DFT results

| Formula | Symmetry | System | Method | Remark | Cell spin magnetic moment [μ_B] | Maximum site-projected spin moment [μ_B] |
|---|---|---|---|---|---|---|
| ZnCs2Po2 | C2/c, #15 | substitutional Al impurity at the Zn site, 1 in 6 | optB86b-vdW | doubtful: the moment doesn't fit the electron count, so bands are partly filled on this k-mesh | 0.778 | 0.093 |